Computed values

HISS predicts that FeCu7 (Fm-3m) (remark: not the ground state) has a volume per atom of 12.2 Å^3/atom.
BEEF-vdW gives BaVI4 (P2/m) a calculated VBM–CBM gap of 1.20 eV.
GGA-PBEsol predicts that AgZn4As3 (R-3m) has a crystallographic density Dx of 6.596 g/cm^3, a ⟨dNN⟩ of 2.536 angstrom, a lattice parameter a of 4.100 angstrom, a lattice parameter c of 30.82 angstrom and a mean bond length between the Ag site and its 6 nearest neighbours of 2.842 angstrom.
GGA-PBEsol predicts that LiAlSe2 (I-42d) has a directional harmonic mean hole mass ⟨1/mh*⟩⁻¹ of 0.536 m0, a shear modulus (VRH average) of 16.92 GPa, a VRH-averaged elastic modulus E of 44.42 GPa, an elastic tensor component C11 of 55.91 GPa and an elastic tensor component C12 of 26.01 GPa.